{"compound": "Co3Cu2", "space_group": "R-3m", "system": "(10-11) slab, 6.4 Å thin film", "method": "optB88-vdW", "WF [eV]": 4.59}
{"compound": "K8Sc4In4PO15", "space_group": "Cm", "method": "MS-B86bl", "max. atomic spin moment m_s [μB]": 0.321}
{"compound": "kesterite Cu2ZnSnS4", "system": "substitutional Bi on the Cu site (site 1 of 2), sublattice concentration 1/10", "method": "BEEF-vdW", "ΔE_sub [eV]": 2.35}
{"compound": "CoPd2Ni4", "space_group": "R3m", "system": "(11-20) slab, 5.1 Å thin film", "method": "r²SCAN", "surface energy γ [J/m2]": 1.98}
{"compound": "bcc W", "system": "La at a substitutional site, 3.12% La doping", "method": "r²SCAN", "lattice parameter a [Å]": 3.185, "average distance from the dopant site to its 8 nearest neighbors [Å]": 2.798, "relative change in volume per atom [%]": 1.552}
{"compound": "SrZrPt2", "system": "(110) film, about 10 Å thick (on the ordered crystal's own axes), with Ca for the outermost Sr", "method": "GGA-PBEsol", "calculated E_g [eV]": 0.00}
{"compound": "Ca3Zn4", "space_group": "Immm", "method": "LDA", "DOS near E_F (about ±0.4 eV) [states/eV per atom]": 0.699}
{"compound": "wadsleyite (Mg2SiO4)", "space_group": "Imma", "system": "substitutional C on the Si site, sublattice concentration 1/8", "method": "GGA-PBEsol", "calculated largest gap near E_F [eV]": 4.211, "calculated energy separation between the highest filled and lowest empty states [eV]": 4.211, "expt.": "undoped Mg2SiO4 (forsterite, Pnma): optical gap 7.5 eV (single crystal, onset of absorption, possibly excitonic, band gap may be higher, optical transmission)"}
{"compound": "Ti2Pt", "space_group": "I4/mmm", "method": "rev-vdW-DF2", "calculated E_g [eV]": 0.00}
{"compound": "HfNbMnCo", "space_group": "F-43m", "method": "optB88-vdW", "DOS near E_F (about ±0.2 eV) [states/eV per atom]": 0.690, "mean Fermi velocity ⟨v_F⟩ [10⁵ m/s]": 2.971, "spin polarization near the Fermi level [%]": 42.92, "max. atomic spin moment m_s [μB]": 0.837}
{"compound": "Mg5STe4", "space_group": "I-4m2", "method": "PET-OMat-S+D3(BJ) (machine-learned potential)", "cell volume per atom [Å³/atom]": 30.5}
{"compound": "Zr2VSe6", "space_group": "C2/m", "method": "HSE03", "max. atomic spin moment m_s [μB]": 1.736}
{"compound": "VCrFeSi", "space_group": "F-43m", "system": "(110) slab, 4.0 Å thin film", "method": "GGA-PBEsol", "remark": "doubtful", "net spin moment [μB/atom]": 0.60}
{"compound": "VH4O2I2", "space_group": "C2/m", "method": "PBEsol+SOC", "max. atomic spin moment m_s [μB]": 2.598, "largest single-atom μ_orb (magnitude) [μB]": 0.019}
{"compound": "Cs2SrSn2S4", "space_group": "C2/m", "method": "GGA-PBEsol", "CBM effective mass [mₑ]": 0.41}
{"compound": "VMo6", "space_group": "R-3m", "method": "r2SCAN+SOC", "DOS near E_F (about ±0.2 eV) [states/eV per atom]": 0.496}